Computed values

formula & space group & case & theory & remark & energy relative to the I212121 ordering [meV per atom] \\
\hline
AgGaOS & P1 & P1-ordered, unlike-pair fraction 60% & SevenNet-0 (machine-learned potential) & doubtful: a label or description may not fit the structure that was computed & -1.033 \\
AgInTeSe & Pc & P1 order with 50% unlike pairs & HSE06 hybrid DFT & - & 5.172 \\
AlCuSSe & Cc & P1-ordered, unlike-pair fraction 67% & DFT (PBEsol) & doubtful: it relaxed to a cell whose proportions differ from the given one's by over 8% & -4.110 \\
AgAlSTe & Cc & P1-ordered, unlike-pair fraction 67% & r2SCAN meta-GGA & - & -5.621 \\
MgSnCSe & Pmm2 & - & r2SCAN meta-GGA & - & -6.283 \\
SSeTi & C2 & C2 site ordering & vdW-DF-cx & doubtful: it includes the strain energy of another functional's geometry & 0.067 \\
AsCdPSn & C2 & C2-ordered, unlike-pair fraction 67% & PET-OMat-S (machine-learned potential) & - & -0.006 \\
AlCuSTe & Pmm2 & - & B1WC & doubtful: it includes the strain energy of another functional's geometry & 9.055 \\
AsMgPSi & P1 & P1-ordered, unlike-pair fraction 58% & HSE06 hybrid DFT & - & -0.432 \\